First-principles data

reaction AlH(CH3)2* → AlH(CH3)* + CH3* on Al-terminated Al3Ti(110) precovered with 3.6 N(CH3)2 per nm², 1.4 nm² cell; rev-vdW-DF2 (remark: this method missed its lab check on clean surfaces' barriers; the layer rearranges into a higher form than its reference, and a lower one may exist; the saddle has no imaginary mode on a rigid slab); reverse activation barrier from the separately adsorbed products: 0.52 eV
ordered In0.5Al0.5P (P-4m2), silicon in an interstitial position; hybrid DFT (HSE06) (remark: a lower state may be missing; the guest may have taken a host atom's site; a charge may not be stable; this method missed its lab check); highest stable defect charge state: 4 e